a near-interface Si_C defect in SiO2/4H-SiC(11-20) (0.5 Å into the 4H-SiC from interface 1, at a site bonded to 4 Si) was studied in HSE06 hybrid DFT (remark: one site in one model; involves a charge that breaks a bond of the interface's own), where its M_tot (spin) for charge state +1 equals 1 Bohr magnetons, its closest-neighbor bond length of the Si atom, to O, charge state +1 equals 1.630 angstrom, its intrinsic atomic orbital (IAO) partial charge of Si in charge state +1 equals 0.81 e and its largest Hirshfeld atomic magnetic moment, on Si, in charge state +1 equals 0.30 Bohr magnetons.